First-principles data

HSE03 gives TlNa2KBr2Cl2 [No. 10] a G_VRH of 9.35 GPa, a modulus of elasticity (Hill average) of 24.05 GPa, a largest normal-mode wavenumber at the simulation cell's Brillouin-zone center of 176.3 cm⁻¹, a KNa2TlCl4–KNa2TlBr4 mixing energy (P2/m endmembers as reference) of 10.50 meV/atom, a polycrystalline Poisson's ratio ν (Hill average) of 0.286 and a longitudinal sound velocity vl (polycrystalline) of 2.945 km/s. DFT-LDA gives LaLuNi6Cu4 [P6/mmm] (remark: doubtful: it includes the strain energy of another functional's geometry) a LaNi3Cu2–LuNi3Cu2 mixing energy (P6/mmm endmembers as reference) of 5.102 meV/atom.